Q: What does r2SCAN-D4//ωB97X-D3(BJ) give for the gas-phase dissociative ionization e⁻ + Al(OH)(Me-amd)2 → Al(OH)(Me-amd) + Me-amd⁺ (rearranged) + 2 e⁻ (Me-amd: N,N'-dimethylacetamidinato) (remark: not checked against measurements)?
A: The thermochemical threshold energy at 0 K is 12.72 eV.

Q: What does ωB97M-V//ωB97X-D3(BJ) give for the gas-phase dissociative ionization e⁻ + SbMe2(tBu) → SbMe(tBu) + CH3⁺ + 2 e⁻ (remark: not checked against measurements)?
A: The thermochemical threshold energy at 0 K is 12.27 eV.